Simulation summary

| Compound | Space group | Case | Functional | Remark | Result |
|---|---|---|---|---|---|
| Nb₃Ir | Pm-3n | (001)-plane biaxial strain: +0.5% | DFT-PBEsol | - | min. optical phonon freq. at Γ (imag. as negative) 107.9 1/cm |
| K₂AsF₅ | I4mm | - | hybrid DFT (HSE06) | - | calculated E_g (direct) 6.696 eV |
| BaMgAl | I4/mmm | +2% uniaxial strain along [110] | PET-OMAD-S (machine-learned potential) | - | min. optical phonon freq. at Γ (imag. as negative) 63.44 1/cm |
| MgCu₄Sn | F-43m | (001)-plane biaxial strain: +2% | HSEsol | - | density of states N(E) averaged over approximately E_F ± 0.2 eV 0.121 states/eV per atom; elastic strain energy 6.199 meV atom⁻¹; average in-plane normal stress (+ tensile, − compressive) 3.392 GPa |
| Ti₆InSi | P-6m2 | - | MACE-MPA-0 (machine-learned potential) | - | elastic modulus C11 144.5 GPa; elastic modulus C12 154.1 GPa; elastic modulus C13 89.01 GPa; elastic modulus C33 230.2 GPa; elastic modulus C44 51.00 GPa |
| Ba₄BiTe₂Br | I4/mmm | fixed Sr₄BiTe₂Br cell | PBEsol+D3 | without LO-TO splitting | top zone-centre optical mode 157 1/cm |
| B2 YZn | - | at a pressure of 0.5 GPa | DFT (LDA) | - | density of states N(E) averaged over approximately E_F ± 0.2 eV 1.182 states/eV per atom; average band velocity magnitude at E_F 2.723 10⁵ m/s |
| Ba₄Ag | Pm-3m | - | DFT (r2SCAN) | - | density 3.689 g/cm³; average nearest-neighbor distance 3.607 Å; a-axis length 6.663 Å; mean distance d_avg of the 6 nearest atoms from the Ag site 3.331 Å |